| Compound | Symmetry | System | Functional | Remark | Result |
|---|---|---|---|---|---|
| BaCa₂Au₂ | Cmc2₁ | (010) facet, 14.6 Å film | DFT-LDA | doubtful | average DOS within approximately ±0.2 eV of the Fermi level 0.727 states/eV per atom |
| Sr₂Ni₄GeSi | P3̄m1 | (101̄0) facet, 3.5 Å film | r2SCAN meta-GGA | doubtful | average DOS within approximately ±0.2 eV of the Fermi level 0.993 states/eV per atom |
| SrPd2Sb | Pnma | (010) surface, 10.6 Å film | r2SCAN meta-GGA | - | average DOS within approximately ±0.2 eV of the Fermi level 0.334 states/eV per atom |
| AgSn₅ | Cmmm | (010) facet, 7.3 Å film | r2SCAN meta-GGA | doubtful | average DOS within approximately ±0.2 eV of the Fermi level 0.610 states/eV per atom |
| Zr₄PdAg | P4/mmm | (101) facet, 12.6 Å film | mBEEF | - | average DOS within approximately ±0.2 eV of the Fermi level 0.810 states/eV per atom |
| Cr3Fe3GeAs2 | P-62m | (10-10) surface, 15.3 Å film | HISS | - | average DOS within approximately ±0.2 eV of the Fermi level 0.128 states/eV per atom; spin polarization near the Fermi level 58.66 %; highest spin moment of any atom 3.649 μB |
| ScIrGa2 | P21/m | (001) surface, 9.6 Å film | r2SCAN meta-GGA | - | average DOS within approximately ±0.2 eV of the Fermi level 0.392 states/eV per atom |
| Sc₅RhIn₄ | P4/mmm | (110) facet, 8.9 Å film | r2SCAN meta-GGA | doubtful | average DOS within approximately ±0.2 eV of the Fermi level 0.738 states/eV per atom; spin polarization near the Fermi level 5.33 % |